Compound  Symmetry  System  Functional  Remark  Harmonic average of the effective mass of holes over crystal directions [m_0]
cubic Cs3LuBr6  #225  P = 0.5 GPa  DFT-r2SCAN  doubtful  2.529
rhombohedral B6N5As  #155  -  rev-vdW-DF2  -  0.422
willemite-II trisilicon tetranitride  -  -  DFT-PBEsol  doubtful  1.314
tetragonal lanthanum aluminium oxide  #140  -  DFT-r2SCAN  -  1.450